Pb2SnSSe2 (P-3m1) by HSE (remark: doubtful: it includes the strain energy of another functional's geometry) => formation energy per atom -0.51 eV atom⁻¹
Na3AuS2 (R32) by GGA-PBEsol => formation energy per atom -0.69 eV atom⁻¹